{"compound": "YCu4Zn2 intermetallic", "space_group": "I4/mmm, tetragonal", "method": "r2SCAN+SOC", "ΔE_f [eV/atom]": -0.24}
{"compound": "LaO4Sc3Se4", "space_group": "C2, monoclinic", "method": "r2SCAN", "ΔE_f [eV/atom]": -2.58}
{"compound": "Hf3Ni6Zn2Ga intermetallic", "space_group": "Immm, orthorhombic", "method": "OFR2", "remark": "doubtful: it includes the strain energy of another functional's geometry", "ΔE_f [eV/atom]": -0.48}
{"compound": "lanthanum rhodium arsenide LaRhAs", "space_group": "I41md, tetragonal", "method": "HSE06", "ΔE_f [eV/atom]": -1.38}